We ran PBE+SOC on antifluorite Mg2Sn in Fm-3m (+4.5% shear strain between [001] and [110]) and found that its density of states N(E) averaged over approximately E_F ± 0.2 eV is 0.110 states/eV per atom. When HfTe2 in P-3m1 is calculated with LDA, the density of states N(E) averaged over approximately E_F ± 0.2 eV is 0.304 states/eV per atom and the mean Fermi velocity ⟨v_F⟩ is 5.513 10⁵ m/s. When TaMoC2 in R-3m is calculated with RPBE, the density of states N(E) averaged over approximately E_F ± 0.2 eV is 0.459 states/eV per atom and the mean Fermi velocity ⟨v_F⟩ is 5.492 10⁵ m/s. We ran PBE+rVV10L on Hf2TaS3Se3 in P3m1 and found that its density of states N(E) averaged over approximately E_F ± 0.2 eV is 0.293 states/eV per atom.